First-principles data

LDA run on SiSSe (P3m1), on the lattice of GeSSe finished: conduction-band effective mass = 0.34 m_e
PBEsol run on TaSbSe5 (#63) finished: cell volume per atom = 44.9 A^3/atom
PBE run on PtNi3AuZn3 (#115), -0.8% biaxial strain in the (100) plane (remark: doubtful: the average over energy may be far from the value at the Fermi level itself, and can even change the other way) finished: electronic density of states near the Fermi level (within about 0.2 eV) = 0.661 states/eV per atom
PBE+D3 run on AlBNP (P-6m2) finished: cell volume per atom = 14.8 A^3/atom
PBEsol run on Mn2CuAgIn8 (#89) finished: net magnetic moment μ = 0.00 μB per atom
rev-vdW-DF2 run on Ti3Se4Te2 (P-3m1) finished: electronic density of states near the Fermi level (within about 0.2 eV) = 0.402 states/eV per atom
SevenNet-l3i5 (machine-learned potential) run on Sc2InN3 (#12), C2/m order with 39% unlike pairs finished: ΔE relative to the C2/m ordered structure (44% unlike pairs) = -3.856 meV per atom
PBEsol run on RuCoNiSi6 (P3m1) finished: a-axis lattice constant = 3.823 Å, lattice parameter c = 9.518 Å, crystallographic density Dx = 5.337 g/cc, average nearest-neighbor distance = 2.315 Å
PET-MAD-S 1.6 (machine-learned potential) run on Ti3Nb2Al3 (#193), -1.5% biaxial strain in the (10-10) plane finished: strain energy = 5.416 meV per atom, average in-plane normal stress (+ tensile, − compressive) = -3.275 GPa
PBEsol run on In2NSb (#160) finished: crystallographic density Dx = 6.455 g/cc, average nearest-neighbor distance = 2.343 Å, a-axis lattice constant = 3.881 Å, lattice parameter c = 21.62 Å, ⟨dNN⟩ (N site, 4-fold coordination) = 2.260 Å
LDA run on NiAuAg6In4 (#8), +1% biaxial strain in the (010) plane finished: electronic density of states near the Fermi level (within about 0.4 eV) = 0.365 states/eV per atom
EAM (force field) run on TaW (P2/m) finished: cell volume per atom = 16.8 A^3/atom
PET-OMAD-S (machine-learned potential) run on GaTaC2 (#186) finished: elastic stiffness constant C44 = 42.80 GPa, Poisson's ratio (Voigt–Reuss–Hill average) = 0.339, longitudinal sound speed in the polycrystalline material = 5.353 km/s, transverse elastic wave velocity in the polycrystal = 2.641 km/s, Debye temperature from elastic constants = 372.0 K
GW (G0W0@PBE) run on Al3P2As (#44), +2.4% biaxial strain in the (001) plane finished: calculated Eg^dir = 2.358 eV
PBE+U run on BaCaV2O7 (#71) finished: maximum local spin moment = 0.000 μ_B
LDA run on SnSTe, isolated sheet finished: electronic density of states near the Fermi level (within about 0.2 eV) = 0.208 states/eV per atom